DFT results

monoclinic zirconium dioxide (P2₁/c), Mgᵢ by r2SCAN (remark: this charge state isn't settled) -> r_min(Mg–O), charge state q = 0 1.89 Å
α-quartz germania, Mg(Ge) by DD-RSH-CAM (remark: this charge state isn't settled) -> r_min(Mg–O), charge state q = -2 1.89 Å, Mg dopant offset from the lattice site at q = -2 0.14 Å
monoclinic hafnia, Mg(Hf) by HSE06 (remark: this charge state isn't settled) -> r_min(Mg–O), charge state q = +2 1.98 Å, Mg dopant offset from the lattice site at q = +2 0.36 Å, r_min(Mg–O), charge state q = +1 2.02 Å, Mg dopant offset from the lattice site at q = +1 0.44 Å, r_min(Mg–O), charge state q = 0 2.03 Å, Mg dopant offset from the lattice site at q = 0 0.23 Å
B-niobium(V) oxide (C2/c), Mgᵢ by DD-RSH-CAM -> r_min(Mg–O), charge state q = +2 1.96 Å, r_min(Mg–O), charge state q = +1 1.96 Å
alpha-Al2O3 (R-3c), interstitial Mg by r2SCAN (remark: this charge state isn't settled) -> r_min(Mg–O), charge state q = +1 2.01 Å
ordered Hf₀.₅Zr₀.₅O₂ (P-1), Mg(Zr), ordered alloy by DD-RSH-CAM -> r_min(Mg–O), charge state q = +2 1.98 Å, Mg dopant offset from the lattice site at q = +2 0.39 Å, r_min(Mg–O), charge state q = +1 1.98 Å, Mg dopant offset from the lattice site at q = +1 0.38 Å, r_min(Mg–O), charge state q = 0 2.05 Å, Mg dopant offset from the lattice site at q = 0 0.25 Å
cubic yttria, Mg(Y), at the 24d position, 6 × O at ⟨d⟩ = 2.28 Å by r2SCAN -> r_min(Mg–O), charge state q = +1 2.11 Å, Mg dopant offset from the lattice site at q = +1 0.26 Å, r_min(Mg–O), charge state q = 0 2.02 Å, Mg dopant offset from the lattice site at q = 0 0.21 Å
wurtzite beryllia, Mgᵢ by DD-RSH-CAM -> r_min(Mg–O), charge state q = +2 1.86 Å
monoclinic gallium(III) oxide, Mgᵢ by r2SCAN -> r_min(Mg–O), charge state q = +2 1.90 Å